unsupported 8-cation-layer HfO2 (101) slab cleaved from the monoclinic P21/c phase, 41 Å² surface cell, 2 H2O added to each of the top and bottom faces by r²SCAN+rVV10 (remark: not checked against measurements) => out-of-plane distance between metal-ion layers 1 and 2, numbered from each free surface and averaged over the two 1.574 Å, out-of-plane distance between metal-ion layers 2 and 3, numbered from each free surface and averaged over the two 1.736 Å, out-of-plane distance between metal-ion layers 3 and 4, numbered from each free surface and averaged over the two 1.655 Å, out-of-plane distance between metal-ion layers 4 and 5, numbered from each free surface and averaged over the two 1.708 Å